| Compound | Case | Theory | Remark | Thermochemical threshold energy at 0 K [eV] |
|---|---|---|---|---|
| gas-phase dissociative ionization e⁻ + GeCl2(NEtMe) → GeCl(NEtMe) + Cl⁺ + 2 e⁻ | - | CCSD(T)//ωB97X-D3(BJ) | not checked against measurements | 14.80 |
| gas-phase dissociative electron attachment e⁻ + Ru(vtms)(CO)3 → Ru(vtms)(CO)2⁻ + CO | vtms: vinyltrimethylsilane | ωB97M-V//ωB97X-D3(BJ) | not checked against measurements | -0.16 |
| gas-phase dissociative electron attachment e⁻ + ScCl3(OMe2) → ScCl2(OMe2) + Cl⁻ | - | CCSD(T)//ωB97X-D3(BJ) | not checked against measurements | 1.90 |
| gas-phase dissociative ionization e⁻ + Ti(GeH3)(NMe2)3 → Ti(NMe2)3⁺ + GeH3 + 2 e⁻ | - | PBE0-D3(BJ)//ωB97X-D3(BJ) | not checked against measurements | 8.07 |